Computed values

crystal, case, method, remark, spread (standard deviation) of initial-state 2p core-level shifts among sulfur atoms [eV]
amorphous SiO2/monolayer MoS2 stack, mean line of the regular S atoms inside the monolayer MoS2 in a stack, PBEsol on HSE06+D3(BJ) geometries, one small model of the interface, 0.04